Calculations on Co3PdMn4 in Im-3m with PET-OMat-S (machine-learned potential) yield a longitudinal speed of sound in a polycrystal of 6.033 km/s, a transverse speed of sound in a polycrystal of 3.046 km/s and an elastic Debye temperature of 437.5 K.
With PET-OMat-S (machine-learned potential), we obtain for RbKHgTe in F-43m, No. 216 a longitudinal speed of sound in a polycrystal of 2.228 km/s, a transverse speed of sound in a polycrystal of 1.282 km/s and an elastic Debye temperature of 124.5 K.
Calculations on HfPt2Ge3 in Pm with PBEsol yield a longitudinal speed of sound in a polycrystal of 3.264 km/s, a transverse speed of sound in a polycrystal of 1.065 km/s and an elastic Debye temperature of 135.6 K.
Calculations on Ti₃MoIr₂ in Cmmm, No. 65 with PBEsol yield a longitudinal speed of sound in a polycrystal of 5.595 km/s, a transverse speed of sound in a polycrystal of 2.950 km/s and an elastic Debye temperature of 401.1 K.
Calculations on LiHfPdAl in F-43m, No. 216 with PET-MAD-S 1.6+D3(BJ) (machine-learned potential) yield a longitudinal speed of sound in a polycrystal of 4.941 km/s, a transverse speed of sound in a polycrystal of 2.728 km/s and an elastic Debye temperature of 364.0 K.
With PBEsol, we obtain for Hf₃TaPd₂Si₄ in Cm, No. 8 a longitudinal speed of sound in a polycrystal of 5.445 km/s, a transverse speed of sound in a polycrystal of 3.094 km/s and an elastic Debye temperature of 407.6 K.
Calculations on Sc4BiAs2Te in Cmmm with HSE06 yield a longitudinal speed of sound in a polycrystal of 4.948 km/s, a transverse speed of sound in a polycrystal of 2.900 km/s and an elastic Debye temperature of 335.6 K.
With PBEsol, we obtain for Hf₂TaSn in Ama2, No. 40 a longitudinal speed of sound in a polycrystal of 3.587 km/s, a transverse speed of sound in a polycrystal of 1.459 km/s and an elastic Debye temperature of 181.3 K.
Calculations on TiSeTe in F-43m, No. 216 with PET-OMAD-S (machine-learned potential) yield a longitudinal speed of sound in a polycrystal of 3.388 km/s, a transverse speed of sound in a polycrystal of 1.685 km/s and an elastic Debye temperature of 196.0 K.
Calculations on Lu₂Sc₂N₂O₃ in Cm, No. 8 with PBEsol yield a longitudinal speed of sound in a polycrystal of 5.719 km/s, a transverse speed of sound in a polycrystal of 3.129 km/s and an elastic Debye temperature of 439.1 K.
Calculations on TiAu₃ in Pm-3m, No. 221 with MACE-MPA-0 (machine-learned potential) yield a longitudinal speed of sound in a polycrystal of 3.299 km/s, a transverse speed of sound in a polycrystal of 1.218 km/s and an elastic Debye temperature of 157.8 K.
With PET-OMat-S (machine-learned potential), we obtain for ZrRuTe in F-43m a longitudinal speed of sound in a polycrystal of 4.995 km/s, a transverse speed of sound in a polycrystal of 2.856 km/s and an elastic Debye temperature of 342.3 K.
Calculations on PdSi in P2₁3, No. 198 with PET-OMAD-S (machine-learned potential) yield a longitudinal speed of sound in a polycrystal of 5.197 km/s, a transverse speed of sound in a polycrystal of 2.094 km/s and an elastic Debye temperature of 293.5 K.
Calculations on HfRuCoGa in F-43m, No. 216 with HSE06 yield a longitudinal speed of sound in a polycrystal of 5.573 km/s, a transverse speed of sound in a polycrystal of 3.191 km/s and an elastic Debye temperature of 435.4 K.
Calculations on Ba₂ZrPdO₆ in Fm-3m, No. 225 with HSE06 yield a longitudinal speed of sound in a polycrystal of 6.634 km/s, a transverse speed of sound in a polycrystal of 3.838 km/s and an elastic Debye temperature of 532.1 K.
With PET-OMAD-S (machine-learned potential), we obtain for In₃Al₂AsN₂P₂ in Cm, No. 8 a longitudinal speed of sound in a polycrystal of 5.440 km/s, a transverse speed of sound in a polycrystal of 2.879 km/s and an elastic Debye temperature of 358.5 K.
With PBEsol, we obtain for Sr₃CaAg₈ in Cm, No. 8 a longitudinal speed of sound in a polycrystal of 3.418 km/s, a transverse speed of sound in a polycrystal of 1.709 km/s and an elastic Debye temperature of 197.9 K.
With PBEsol, we obtain for Sc₂Fe₂Al in Immm, No. 71 a longitudinal speed of sound in a polycrystal of 6.031 km/s, a transverse speed of sound in a polycrystal of 3.046 km/s and an elastic Debye temperature of 406.9 K.
With PET-OMat-S (machine-learned potential), we obtain for MgZnSn in F-43m, No. 216 a longitudinal speed of sound in a polycrystal of 3.409 km/s, a transverse speed of sound in a polycrystal of 1.643 km/s and an elastic Debye temperature of 194.8 K.
With PBEsol, we obtain for Ca₂RhNi₂ in Immm, No. 71 a longitudinal speed of sound in a polycrystal of 4.969 km/s, a transverse speed of sound in a polycrystal of 2.639 km/s and an elastic Debye temperature of 335.5 K.
With PBEsol, we obtain for HfZrGe₂O₈ in I-4m2, No. 119 a longitudinal speed of sound in a polycrystal of 7.103 km/s, a transverse speed of sound in a polycrystal of 3.676 km/s and an elastic Debye temperature of 540.2 K.
With PET-OMAD-S (machine-learned potential), we obtain for Be₄IrAl in F-43m, No. 216 a longitudinal speed of sound in a polycrystal of 6.930 km/s, a transverse speed of sound in a polycrystal of 4.402 km/s and an elastic Debye temperature of 682.0 K.
With PBEsol, we obtain for Ti₆Al₂O in Fm-3m, No. 225 a longitudinal speed of sound in a polycrystal of 7.134 km/s, a transverse speed of sound in a polycrystal of 3.777 km/s and an elastic Debye temperature of 513.3 K.
Calculations on HfGe5N8 in F-43m with PBEsol yield a longitudinal speed of sound in a polycrystal of 7.151 km/s, a transverse speed of sound in a polycrystal of 3.939 km/s and an elastic Debye temperature of 595.5 K.